According to GGA-PBEsol, a foreign In atom on the (111) crystal face of cubic elemental rhodium (#225) (unreconstructed, with the B step (close-packed, with a triangular microfacet), on the vicinal (332) surface with terraces 12.3 Å wide, one In per 8.0 Å of step, with In in place of a top-layer Rh atom in the terrace's middle) (remark: converged only to about 0.04 eV) has a change in the work function from the clean surface's of -0.01 eV.
According to GGA-PBEsol, the solute Ga on the (110) surface of Mo (Im-3m) (unreconstructed, with the step along [1-11], on the vicinal (5 4 -1) surface with terraces 11.5 Å wide, one Ga per 8.1 Å of step, with Ga in place of a top-layer Mo atom in the terrace's middle) (remark: converged only to about 0.04 eV) has a change in the work function from the clean surface's of 0.00 eV.